Calculated properties

Within r2SCAN ΔSCF, an O atom (neighbours In at 2.06 Å (which has 5 O), In at 2.07 Å (5 O), In at 2.08 Å (6 O); 2.41 Å from the defect) at an O vacancy (charge +2; the missing O was bonded to 4 In; nearest metals In at 2.4 Å, In at 2.4 Å, In at 2.6 Å, In at 2.7 Å and Ga at 3.3 Å) in amorphous In-Ga-Zn oxide (In:Ga:Zn = 3:2:1) (remark: not checked against measurements; a learned potential made the glass; includes a lasting rearrangement of the glass; without the cell's charged background, about 0.2 eV higher per unit of positive charge) is found to have a core-electron binding energy shift ΔCEBE of O 1s from the O mean in the defect-free film of -0.27 eV. the gas-phase dissociative electron attachment e⁻ + BCl2(hfac) → BCl(hfac)⁻ + Cl (hfac: hexafluoroacetylacetonato) was studied in ωB97M-V//ωB97X-D3(BJ) (remark: not checked against measurements), where its 0 K thermochemical limit for the reaction equals 0.47 eV. An O atom (bonded to 1 In and 2 Ga; 3.12 Å from the defect) at an O vacancy holding two H (charge +2; as one H on metal and a hydroxyl; the missing O was bonded to 2 In and 1 Ga; nearest metals Ga at 1.9 Å, In at 2.7 Å, Ga at 3.0 Å, Ga at 3.2 Å and In at 3.4 Å) in amorphous InGaO_x (In/Ga = 1/2) was studied in LAK on r2SCAN geometries (remark: such values missed their lab check; a learned potential made the glass), where its oxygen-17 quadrupolar coupling C_Q equals 3.87 MHz. Si(110), with one H on each top Si atom, after replacing 2.4 H per nm² by I (1.25 nm² cell) was studied in r2SCAN+rVV10 (remark: this method missed its lab check on level shifts), where its shift of the vacuum level from the unmodified surface, relative to the potential deep in the slab equals 0.40 eV. the reaction Ni(CH2CHCH2)(Cp)* → Ni(cyclo[CCHCHCHCH])(CH2CHCH2)* + H* on Al/Ni-terminated NiAl(110) precovered with 22.4 Ni per nm² (0.94 nm² cell) was studied in harmonic transition-state theory on optB88-vdW//rev-vdW-DF2 (remark: the same calculation in rev-vdW-DF2 missed its lab check on clean surfaces' barriers; the barrier may be too high, as the path starts above the reactants' lowest state; only an estimate, as no saddle converged; may be too fast, as any rise to the separated fragments isn't counted), where its reactive sticking coefficient at 300 °C (log10) equals 0.0. Within B3LYP-D4/C-PCM, the first transition state in the aqueous cleavage of the Si-N bond of Si(NHSiH3)(NH2)2-NH2 (a cluster model of silicon nitride) by HF with HCl (3 further explicit waters, etchant at 1 mol/L, its parts already together, associative path; at this point: Si-O forms) is found to have an interatomic distance r(Si-N) for the bond to the departing group of 1.843 angstrom, an abs(ν_imag) of 73 cm^-1, a d(Si–O) of the forming bond of 2.548 angstrom and an angle between the incoming and leaving groups at the reaction center of 168 degrees. Rh(CH₂CHCH₂)(CO)₂* dissociation into Rh(CO)₂* and CH₂CHCH₂* on Rh(211) with 7.5 preadsorbed CO per nm² (1.07 nm² cell) was studied in harmonic transition-state theory on RPBE//rev-vdW-DF2 (remark: the layer rearranges into a higher form than its reference, and a lower one may exist; may be too fast, as any rise to the separated fragments isn't counted; the reactant is unbound in this method, so this means little), where its log10 of the forward rate constant in s⁻¹ at 200 °C equals 5.6, its log10 of the forward rate constant in s⁻¹ at 300 °C equals 6.9 and its log10 of the forward rate constant in s⁻¹ at 400 °C equals 7.8. Within PBEsol on HSE06 geometries, the complex formed by Y substituting for Zr and a missing O atom in monoclinic ZrO₂ (charge 0, spin 1/2, on the O site with 3 Zr at a mean 2.09 Å, about C1 symmetry, nucleus: O with 3 Zr at 2.05 to 2.20 Å, 3.77 Å from the atom with the most spin) is found to have a Fermi contact hyperfine coupling a_iso of ¹⁷O of -4.67 MHz, an anisotropic part b of the ¹⁷O hyperfine interaction (A∥ = a_iso + 2b) of -1.19 MHz, a ¹⁷O quadrupolar coupling constant C_Q of 0.82 MHz and a N↑ − N↓ in the atom's Voronoi cell of 0.033 electrons.